DFT results

1. clean Cu(100) surface, surface Cu atom (bonded to 8 Cu, and to C and Co of the adsorbate; level with the adsorbate-free surface's top heavy atom) beside the adsorbed product of the step CoCp(CO)2 → Co(C5H5)(CO)* + CO*, 0.99 nm⁻² coverage: r2SCAN+rVV10 (remark: the product may have lower forms) min. Cu-Cu bond distance 2.46 Å, longest Cu–Cu bond length 2.61 Å, Cu–C bond length to the adsorbate 2.04 Å, Cu–Co bond length to the adsorbate 2.48 Å